crystal & space group & functional & ΔE$_{hull}$ [meV per atom] & cohesive energy [eV atom⁻¹] & ρ$_{calc}$ [g/cm3] & formation energy per atom including spin-orbit coupling [eV atom⁻¹] \\
\hline
Bi2ZnTiO6 & Cm & r2SCAN+rVV10 & 41 & 4.89 & 7.69 & -1.927 \\